DFT results

CoNiP2 [P4/mmm] | r2SCAN meta-GGA (remark: doubtful: it includes the strain energy of another functional's geometry) | formation energy per atom 0.10 eV atom⁻¹
SnGeSi2O8 [C2] | MS2 (remark: doubtful: it includes the strain energy of another functional's geometry) | formation energy per atom -2.07 eV atom⁻¹
YGaAl2O6 [R32], R32 configuration, 0% heteroatomic pairs | DFT (PBE) | formation energy per atom -2.76 eV atom⁻¹
ordered CdSe0.5Te0.5 [P3m1] | DFT-LDA | formation energy per atom -0.40 eV atom⁻¹
Sr2HfRuO6 [C2/m] | MS2 (remark: doubtful: it includes the strain energy of another functional's geometry) | formation energy per atom -2.78 eV atom⁻¹
Mg5ZnP2BiAs [Amm2] | DFT (PBEsol) | formation energy per atom -0.31 eV atom⁻¹
TaWCN [R3m] | DFT (PBE) (remark: doubtful: it includes the strain energy of another functional's geometry) | formation energy per atom -0.43 eV atom⁻¹
Ta7Co6 [R-3m] | DFT (PBEsol) | formation energy per atom -0.29 eV atom⁻¹
ordered Sn0.5Ge0.5Se [Cm] | MACE-MPA-0 (machine-learned potential) (remark: doubtful) | formation energy per atom -0.32 eV atom⁻¹
AlGaS3 [R32] | MACE-MPA-0 (machine-learned potential) | formation energy per atom -0.74 eV atom⁻¹
CsMnSnO4 [Pna21] | PBE+U | formation energy per atom -1.86 eV atom⁻¹
HfNbTi2Si4 [Pmmm] | optB88-vdW (remark: doubtful: it includes the strain energy of another functional's geometry) | formation energy per atom -0.38 eV atom⁻¹